Task: estimate the RPBE//r²SCAN+rVV10 result for the reaction O-Ti(OiPr)3* + H2O → O-Ti(OH)(OiPr)2* + iPrOH (co-reactant's ligand exchange; following O-H* + Ti(OiPr)4 → O-Ti(OiPr)3* + iPrOH; the grafted Ti is bonded to one O and one OH of the surface) on amorphous InGaZnO4 with 6.9 OH per nm² (1.16 nm² cell) (remark: r2SCAN+rVV10 missed its lab check on barriers; one patch of a glass that a learned potential made).
Answer: E_a from the adsorbed state 0.77 eV, transition-state energy relative to the separated reactants 0.19 eV, ΔE‡_rev (adsorbed products) 0.78 eV and energetic span of the reaction path, desorption included (largest rise from any state to a later one) 0.77 eV

Task: estimate the transition-state theory on r²SCAN+rVV10 result for the reaction MoF6 → MoF5* + F* at a full inhibitor layer of acetic acid (bound by AcOH → C2H3O2* + ½ H2; 7.4 per nm²), less one molecule per cell, on bare W(110) (1.48 nm² cell, gas at 10 Pa) (remark: not checked against measurements; a product has no bond to the surface, and might desorb; each molecule is taken to wait as the bound ion; the adsorbed precursor is ionized, so this holds only at about one per cell; the product can fall back, so it assumes a further step that takes 1 s; with estimated vibrations).
Answer: base-10 logarithm of the per-site net rate in s⁻¹ at 250 °C, assuming no competing reactions 1.7, base-10 logarithm of the per-site net rate in s⁻¹ at 400 °C, assuming no competing reactions 1.4 and base-10 logarithm of the per-site net rate in s⁻¹ at 550 °C, assuming no competing reactions 0.6

Task: estimate the r²SCAN+rVV10 result for polar orthorhombic (Pca21) HfO2 with Si on 6.25% of the cation sites and Ce on 6.25% of the cation sites (stress-free, one quasi-random Hf28Si2Ce2O64 cell).
Answer: mean BEC of Si 3.93 e, mean BEC of Hf 5.21 e, mean BEC of Ce 5.52 e and mean BEC of O -2.57 e

Q: What does rev-vdW-DF2//PBE0-D3(BJ) give for the gas-phase reaction Hf(CH3O)(MeCp)2(CH3) → Hf(CH3O)(MeCp)2 + CH3 (remark: not checked against measurements)?
A: The 298 K enthalpy of reaction is 267.3 kJ/mol.

Task: estimate the r²SCAN result for O solute at the Ru(0001)∥bcc-Ta(110) CSL interface (A = 0.76 nm² per solute, coincidence lattice of 6:5 surface meshes, azimuthal rotation 19.5°, Ta strained by 0.2% and -1.8%) (remark: this method missed its lab check; an idealized interface, with no sites tried inside the Ta; the conductor would break within itself first).
Answer: free-surface minus interface segregation energy per solute atom (Rice-Wang, negative = embrittling), with the solute on the Ta fracture surface -1.64 eV and change in ideal work of separation per area, solute remaining on the Ta surface -0.35 J/m2

Task: estimate the transition-state theory with Eckart tunneling on r²SCAN-D4//ωB97X-D3(BJ) result for the gas-phase silylation AlCl3 + Si2H6 → Al(SiH3)Cl2 + SiH3Cl (remark: not checked against measurements; part of the path wasn't followed, so the barrier may be higher).
Answer: log10 k at 100 °C (high-pressure limit, k in cm³ molecule⁻¹ s⁻¹) -30.3, log10 k at 200 °C (high-pressure limit, k in cm³ molecule⁻¹ s⁻¹) -26.9, log10 k at 300 °C (high-pressure limit, k in cm³ molecule⁻¹ s⁻¹) -24.6 and log10 k at 400 °C (high-pressure limit, k in cm³ molecule⁻¹ s⁻¹) -23.0

Q: What does r²SCAN give for interstitial C next to interstitial H in 4H-SiC (P63mc) (4H polytype, charge +1, Cs symmetry, local vibrational mode: the 6th highest of 6, in a phonon gap) (remark: its lab check passed, but had no case like this)?
A: The harmonic vibrational wavenumber is 648 1/cm.

Q: What does DD-PBE0 on r²SCAN geometries give for an excess Na atom in non-crystalline TiSi₂O₆ (q = +1, E_F = E_g/2 above the VBM, average of the lowest-energy sites of all cells) (remark: not checked against measurements; a learned potential made the glass)?
A: The solution energy (atomic Na reference) is -4.29 eV.

Task: estimate the optB88-vdW//rev-vdW-DF2 result for H adatom on Mo(110) already carrying 1.1 C₆H₆ species/nm² (simulation cell of 1.75 nm² in the surface plane) (remark: the same calculation in rev-vdW-DF2 missed its lab check on clean surfaces; the clean surface's cell may differ in width).
Answer: adsorption energy difference from the bare surface (positive if weaker) -0.02 eV

Q: What does r²SCAN+rVV10//rev-vdW-DF2 give for the reaction CH3NH* → CH3* + NH* on Si-terminated NiSi2(111) (remark: not checked against measurements)?
A: The energy of reaction with all species adsorbed separately is 0.17 eV.

Q: What does RPBE on rescaled rev-vdW-DF2 geometries give for Sb in place of one Ru atom 2.1 Å below the Ru(0001) surface (remark: the same calculation in rev-vdW-DF2 missed its lab check on pure metals)?
A: The E_subst for Sb replacing Ru, with μ(Sb) = E(SbH₃, gas) − (3/2)E(H₂, gas) and μ(Ru) = E(solid Ru) per atom is -0.08 eV and the segregation energy ΔE_seg referenced to a like site 4.2 Å beneath the surface (negative values favour this site) is -0.04 eV.

Q: What does r²SCAN ΔSCF on r²SCAN+rVV10 geometries give for a Hf atom (in C3H9HfO3; bonded to 3 O, and to 2 O of the surface) of the adsorbed product of the step O-H* + Hf(OMe)4 → O-Hf(OMe)3* + MeOH on hydroxylated α-cristobalite SiO₂(101) (single silanols, 4.9 OH/nm²) (θ = 0.61 nm⁻²) (remark: its lab check passed, but had no case like this; its calibration, in a metal, may not carry over; the product may have lower forms; less sure for a transition metal in a compound)?
A: The Hf 4f7/2 BE (vs. E_vac of the adsorbate-free surface, one-point calibration to experiment) is 22.24 eV.

Task: estimate the one-shot HSE06 on r²SCAN+rVV10 orbitals and geometries result for a freestanding anatase (I41/amd) TiO₂ (001) slab with 6 cation layers (2×2 in-plane cell, uptake of 6 HF per face per 57 Å²) (remark: not checked against measurements; these methods wrongly put other TiO2 phases below rutile).
Answer: E − E(bulk P42/mnm rutile + free HF) at 0 K -415.7 meV per cation and energy of the parent bulk crystal relative to bulk rutile (P42/mnm) -90.5 meV per cation

Task: estimate the HISS + transition-state theory with a kT/h prefactor result for a threefold-coordinated Si atom bonded to one Ge, one O and one Si near the interface of SiO₂ with Si₀.₅Ge₀.₅(001) pseudomorphically strained to Si (0.7 Å into the Si0.5Ge0.5 from interface 2, total charge 0, reaction: Si• + H2O → Si-OH + H) (remark: one path at one site in one model; the released atom ends up bonded, not free; not checked against measurements).
Answer: log10(k_rev/s⁻¹) with zero-point energy correction at 125 °C -1.2 and log10(k_rev/s⁻¹) with zero-point energy correction at 400 °C 4.8

Task: estimate the ωB97M-V/SMD//B3LYP-D4 with 12 explicit outer waters result for [PtCl₃(H₂O)]⁻ dissolved in water (singlet with a square-planar ligand arrangement).
Answer: net intrinsic atomic orbital charge of the outer-sphere water molecules -0.11 e

Task: estimate the RPBE + a Boltzmann size-effect model result for LiAg₂Ge (#225) (no grain boundaries, completely diffuse surface scattering, orientation average) (remark: not checked against measurements; its bulk resistivity comes from a calculation that missed its lab check).
Answer: ρ(295 K) of a square wire, w = h = 5 nm 40.7 micro-ohm cm, ρ(295 K) of a square wire, w = h = 10 nm 27.8 micro-ohm cm, ρ(295 K) of a square wire, w = h = 20 nm 21.3 micro-ohm cm and ρ(295 K) of a square wire, w = h = 50 nm 17.7 micro-ohm cm

Q: What does DD-r²SCAN give for interstitial Au in monoclinic HfO2 (P21/c) (net spin 1 μB at charge 0 and 0 μB at charge -1) (remark: one charge is never the lowest (negative U); such values missed their lab check)?
A: The Franck–Condon energy E_FC in final charge state 0, from the ground-state geometry of initial charge state -1 is 1.64 eV and the Franck–Condon energy E_FC in final charge state -1, from the ground-state geometry of initial charge state 0 is 1.26 eV.

Task: estimate the LAK + Landauer transport result for Al substituting for Co at the Σ5 (310)[001] symmetric tilt grain boundary in fluorite CoSi2 (solute coverage 1.12 atoms/nm²) (remark: the same calculation in r2SCAN missed its lab check on pure metals' clean boundaries; a lower structure may exist; may not be converged).
Answer: increase in resistance-area product over the clean boundary 0.16 fΩ m², area-normalized resistance 2.63 fΩ m², mean electron reflectance 67.4 % and G/A (Landauer) 0.2565 ×10¹⁵ S/m²

Task: estimate the PBEsol on rescaled r²SCAN geometries result for a neutral vacancy on the nitrogen sublattice (V(N)) in Ta₂N (#162) (most favorable of the nonequivalent N sites, with pure N as the reference for the removed atom) (remark: not checked against measurements).
Answer: defect formation energy 3.45 eV

Task: estimate the ωB97M(2)//PBE0-D3(BJ) result for the gas-phase reaction [InMe2I]2 → 2 InMe2I.
Answer: enthalpy change of dissociation at 298 K 115.0 kJ/mol

Q: What does CCSD(T)//ωB97X-D3(BJ) give for dissociative electron ionisation of an isolated MoClBr₂ molecule giving neutral MoBr₂, Cl⁺ and 2 outgoing electrons (remark: not checked against measurements)?
A: The minimum energy thermochemically required for the reaction at 0 K is 16.80 eV.

Task: estimate the r²SCAN+SOC + a Boltzmann size-effect model result for alpha-LiBi (no grain boundaries, completely diffuse surface scattering, orientation average) (remark: not checked against measurements; its bulk resistivity comes from a calculation that missed its lab check).
Answer: thin-film resistivity at 295 K and 5 nm thickness 38.4 micro-ohm cm, thin-film resistivity at 295 K and 10 nm thickness 30.3 micro-ohm cm, thin-film resistivity at 295 K and 20 nm thickness 26.3 micro-ohm cm and thin-film resistivity at 295 K and 50 nm thickness 24.1 micro-ohm cm

Task: estimate the ωB97M-V/SMD//B3LYP-D4 result for the aqueous cleavage of the Si-Si bond of Si(OSiH3)3-SiH3 (a cluster model of silicon under its native oxide) by water (associative mechanism, in pure water, 3 extra water molecules treated explicitly) (remark: this method missed its lab check; in ωB97M-V/SMD it lies below a neighboring minimum, so is no barrier from that side).
Answer: ΔG(TS4) vs. separated reactants (2 H transfers, 25 °C) 78.1 kJ/mol

Task: estimate the DFT-LDA result for Pca2_1 HfO₂:Ce (12.5% of cation sites) with the dopants placed in successive adjacent cation planes perpendicular to the polar phase's c axis (mechanically free Hf₂₈Ce₄O₆₄ cell, single-domain switching by way of Pbcm, oxygen traversing the cation layers) (remark: not checked against measurements).
Answer: polarization reversal barrier 161.8 meV per formula unit, energy difference between the reversed and initial states at fixed dopant positions -0.1 meV per formula unit and spontaneous polarization P_s (half the switched charge along c) 71.4 μC/cm2